Computed values

| Compound | Symmetry | Case | Functional | Remark | Result |
|---|---|---|---|---|---|
| La₆GaSi₂ | #71 | (110) surface | r2SCAN+rVV10 | - | work function 3.13 eV |
| Ni2GaGe3 | R3m | (01-12) surface, no spin | r2SCAN | - | surface energy 0.89 J/m² |
| stannite-type CFTSe | - | (001) surface | r2SCAN | - | surface energy 0.33 J/m² |
| hafnium indium carbide MAX phase | #194 | (0001) surface | r2SCAN | - | surface energy 1.85 J/m² |
| Bi₃SbTe₂ | #164 | - | r2SCAN+rVV10 | - | formation energy -0.15 eV per atom |
| BaTm₂O₄ | #63 | Na dopant on a Ba site | r2SCAN, against HSE06's band edges | 4f levels left out | defect's acceptor level, above the valence-band top 1.07 eV; defect's deepest level, from the nearer band edge 1.07 eV |
| SrCaInN | #63 | - | r2SCAN | - | magnetic moment 0.00 μB per atom |
| Ca₂CuAg | #38 | - | r2SCAN | - | bulk modulus 39 GPa |